DFT results

With binary-encounter-Bethe (BEB) theory on Hartree-Fock orbitals with an ωB97M-V threshold, we obtain for gaseous TiCl(NH2)3 (name: triamidochlorotitanium) (remark: not checked against measurements; Hartree-Fock's electronic state may differ from DFT's) a total electron-impact ionization cross section at 70 eV of 14.1 Å², a total electron-impact ionization cross section at 100 eV of 13.8 Å², a total electron-impact ionization cross section at 200 eV of 11.1 Å², a total electron-impact ionization cross section at 500 eV of 6.62 Å² and a total electron-impact ionization cross section at 1000 eV of 4.03 Å².
With binary-encounter-Bethe (BEB) theory on Hartree-Fock orbitals with an ωB97M-V threshold, we obtain for gaseous [CuBr]2 (name: copper monobromide dimer) (remark: not checked against measurements; Hartree-Fock's electronic state may differ from DFT's) a total electron-impact ionization cross section at 70 eV of 12.7 Å², a total electron-impact ionization cross section at 100 eV of 12.8 Å², a total electron-impact ionization cross section at 200 eV of 11.1 Å², a total electron-impact ionization cross section at 500 eV of 7.39 Å² and a total electron-impact ionization cross section at 1000 eV of 4.78 Å².